{"compound": "lanthanum ditelluride (LaTe2)", "space_group": "C2/m", "method": "the study of doping limits (r²SCAN, against HSE06's band edges)", "CBM energy minus n-type Fermi-level pinning energy [eV]": 0.26}